Computed values

compound; space group; system; method; remark; surface energy γ [J m-2]
BeGeAs2 (320); Pca21; -; DFT-r2SCAN; -; 0.9
Sc2Co3Ga (10-12); P63/mmc; -; DFT-r2SCAN; -; 2.0
kappa-phase Hf9W4S (20-21); -; -; DFT-r2SCAN; -; 2.2
ScW2N4 (0001); P-3m1; -; DFT-r2SCAN; -; 0.1
MgNiAl2 (102); P4/mmm; spin-paired calculation; DFT-r2SCAN; -; 1.1
Rh2Pd6ZnIn7 (111); P4/mmm; -; r²SCAN+rVV10; -; 1.3
Sr2ScAlO5; Ima2; (110) surface; DFT-r2SCAN; -; 1.5
Zn6SnO8; Fm-3m; (111) surface; DFT-r2SCAN; -; 0.8
Nb5Ge3; I4/mcm; (111) surface; DFT-r2SCAN; -; 2.1
Mn8Co13Sb8 (001); I-4m2; -; DFT-r2SCAN; -; 1.4
Cd14SnTe16 (101); I-42m; -; r²SCAN+rVV10; -; 0.3
BaPbAlTaO6 (100); F-43m; -; DFT-r2SCAN; -; 1.1
K2La(NO3)5·2H2O (011); Fdd2; -; DFT-r2SCAN; -; 0.2
hexagonal Bi2Ge2Te5 (0001); -; -; r²SCAN+rVV10; -; 0.1
tetragonal pentamolybdenum trisilicide (101); I4/mcm; -; DFT-r2SCAN; -; 2.4
Zr4IrPt3Au4 (100); Amm2; -; DFT (LDA); -; 1.6
Au3VTe4 (211); P-43m; -; r²SCAN+rVV10; may be polar; 0.5
V3Ni9Cu3Zn (001); P21/m; spin-paired calculation; DFT-r2SCAN; -; 1.5
ordered Cs0.25Rb0.75CdCl3 (10-1); Pm; -; r²SCAN+rVV10; -; 0.3
B14As3P11 (40-1); C2; -; r²SCAN+rVV10; may be polar; 2.3
FeCoAs; F-43m; (110) surface; DFT-r2SCAN; -; 1.7
LaVO4; P21/c; (130) surface; DFT-r2SCAN; -; 0.7
K2Pt8P (011); Amm2; -; DFT-PBEsol; -; 1.2
TaV2O6; P42/mnm; (101) surface; DFT-r2SCAN; -; 1.1